At the r2SCAN meta-GGA level, LiO₂ in P2₁/c shows a shortest O–O distance of 1.32 angstrom and a shortest Li–O bond length of 1.98 angstrom.
According to r2SCAN meta-GGA, ZrAu in P4/mmm has a shortest Zr–Au bond length of 2.99 angstrom.
At the r2SCAN+U+rVV10 level, MnLi₄Br₆F in F-43m shows a shortest Li–F bond length of 1.88 angstrom, a shortest Li–Br bond length of 2.52 angstrom and a shortest Mn–Br bond length of 2.58 angstrom.
At the r2SCAN+U+rVV10 level, RbKCo2Br8 in P1 shows a shortest Co–Br bond length of 2.31 angstrom, a shortest K–Br bond length of 3.27 angstrom and a shortest Rb–Br bond length of 3.55 angstrom.
According to r2SCAN meta-GGA, Mn₂Ca₂C₂N in C2/m has a shortest Mn–N bond length of 1.83 angstrom, a shortest Mn–C bond length of 1.93 angstrom and a shortest Ca–N bond length of 2.42 angstrom.
At the r2SCAN meta-GGA level, TiLa₃N₄ in Pmn2₁ shows a shortest Ti–N bond length of 1.91 angstrom and a shortest La–N bond length of 2.33 angstrom.
At the r2SCAN meta-GGA level, Sc4MgCu3 in Pmmm shows a shortest Sc–Cu bond length of 2.73 angstrom and a shortest Sc–Mg bond length of 2.89 angstrom.
At the r2SCAN meta-GGA level, Al₂Mo in Cmcm shows a shortest Al–Al distance of 2.60 angstrom and a shortest Mo–Al bond length of 2.63 angstrom.
According to r2SCAN meta-GGA, Na₃TeO₃F₃ in R3 has a shortest Te–O bond length of 1.83 angstrom, a shortest Te–F bond length of 2.03 angstrom, a shortest Na–O bond length of 2.30 angstrom and a shortest Na–F bond length of 2.34 angstrom.
At the r2SCAN meta-GGA level, Ga₆CoY in P4/mmm shows a shortest Ga–Ga distance of 2.38 angstrom, a shortest Co–Ga bond length of 2.43 angstrom and a shortest Y–Ga bond length of 3.13 angstrom.
According to r2SCAN+rVV10, CaSr₂BaCl₈ in Pmmm has a shortest Ca–Cl bond length of 2.89 angstrom, a shortest Sr–Cl bond length of 2.98 angstrom and a shortest Ba–Cl bond length of 3.09 angstrom.
At the r2SCAN+rVV10 level, C32H28N6NiO4 in P-1 shows a shortest H–C bond length of 1.08 angstrom, a shortest N–O bond length of 1.26 angstrom, a shortest N–C bond length of 1.32 angstrom, a shortest C–C distance of 1.39 angstrom and a shortest N–Ni bond length of 2.04 angstrom.
At the r2SCAN meta-GGA level, CuMoTi₄ in P4/mmm shows a shortest Ti–Cu bond length of 2.69 angstrom and a shortest Ti–Mo bond length of 2.69 angstrom.
At the r2SCAN+rVV10 level, Ni₂TaSe₆ in C2/m shows a shortest Ni–Se bond length of 2.35 angstrom and a shortest Ta–Se bond length of 2.56 angstrom.
At the r2SCAN+rVV10 level, C₁₂H₁₂N₄O₄Zn in P-1 shows a shortest C–H bond length of 1.08 angstrom, a shortest O–N bond length of 1.23 angstrom, a shortest C–N bond length of 1.34 angstrom, a shortest C–C distance of 1.38 angstrom and a shortest Zn–N bond length of 2.03 angstrom.
According to r2SCAN+U+rVV10, MnAgK₂Br₆ in P2₁/c has a shortest Mn–Br bond length of 2.59 angstrom, a shortest Ag–Br bond length of 2.70 angstrom and a shortest K–Br bond length of 3.27 angstrom.
At the r2SCAN+rVV10 level, Rb₅PSe₄F₂ in Amm2 shows a shortest P–Se bond length of 2.20 angstrom and a shortest Rb–F bond length of 2.66 angstrom.
At the r2SCAN meta-GGA level, In₂Zn₂Pd₄Ba₃ in P-3m1 shows a shortest Pd–Zn bond length of 2.62 angstrom, a shortest Pd–In bond length of 2.70 angstrom and a shortest Ba–Pd bond length of 3.31 angstrom.
At the r2SCAN meta-GGA level, Co₇Y₃Si₂ in R-3m shows a shortest Co–Si bond length of 2.31 angstrom, a shortest Co–Co distance of 2.48 angstrom, a shortest Y–Co bond length of 2.94 angstrom and a shortest Y–Si bond length of 2.97 angstrom.
At the r2SCAN meta-GGA level, SnGaPdIrSr in P4/nmm shows a shortest Pd–Ga bond length of 2.54 angstrom, a shortest Ir–Sn bond length of 2.63 angstrom and a shortest Sr–Sn bond length of 3.38 angstrom.
According to r2SCAN+U, Co3O2F4 in P21 has a shortest Co–O bond length of 1.75 angstrom and a shortest Co–F bond length of 1.99 angstrom.
At the r2SCAN meta-GGA level, PdHfSi in P2₁/m shows a shortest Pd–Si bond length of 2.45 angstrom and a shortest Hf–Si bond length of 2.71 angstrom.
At the r2SCAN meta-GGA level, NiGdP in P6₃/mmc shows a shortest Ni–P bond length of 2.24 angstrom, a shortest Gd–Ni bond length of 2.98 angstrom and a shortest Gd–P bond length of 2.98 angstrom.
According to r2SCAN meta-GGA, Ag₄Sr₃Ba₃ in Amm2 has a shortest Ag–Ag distance of 2.92 angstrom, a shortest Sr–Ag bond length of 3.45 angstrom and a shortest Ba–Ag bond length of 3.52 angstrom.